Calculated properties

crystal & space group & case & theory & remark & substitution energy [eV] \\
\hline
inverse perovskite Sr3SnO & - & Ca_Sr, 1 in 24 & r²SCAN & - & -0.04 \\
hexagonal BaTiO3 & - & Ag_Ti (site 1 of 2), 1 in 6 & AM05 & doubtful: it includes the strain energy of another functional's geometry & 10.72 \\
α2-Ti3Al & - & Ir_Al, 1 in 6 & PET-OMAD-S (machine-learned potential) & - & -0.13 \\
S & P32 & Be substituting for S (site 1 of 2), 1 in 27 & OFR2 & doubtful: it includes the strain energy of another functional's geometry & -0.08 \\
ordered Ga0.625Al0.375As0.25Sb0.75 & Pm, no. 6 & Se_As (next to 2 Al and 2 Ga), 1 in 4 & HSE & doubtful & 0.28 \\
W3Ni2N & P4132 & C substituting for N, 1 in 4 & SCAN+rVV10 & doubtful: it includes the strain energy of another functional's geometry & 1.01 \\
W2MoReS8 & Imm2, no. 44 & Bi_W, 1 in 4 & rVV10 & - & 5.41 \\
ordered In0.5Al0.5As0.5Sb0.5 & R3m, no. 160 & Zn_Al, 1 in 7 & GGA-PBEsol & - & 0.75 \\
orthorhombic InVO4 & - & Ir_In, 1 in 6 & AM05 & doubtful: it includes the strain energy of another functional's geometry & 2.97 \\
K2HfNbO6 & Fm-3m, no. 225 & Ba_K, 1 in 8 & SevenNet-0 (machine-learned potential) & - & -4.55 \\
PtAg3 & Pm-3m & Re substituting for Ag, 1 in 24 & PET-OMAD-S (machine-learned potential) & - & 1.85 \\
ordered MoS1.5Se0.5 & R3m, no. 160 & I_Se (site 1 of 2), 1 in 6 & r²SCAN+D3(BJ) & - & 1.78 \\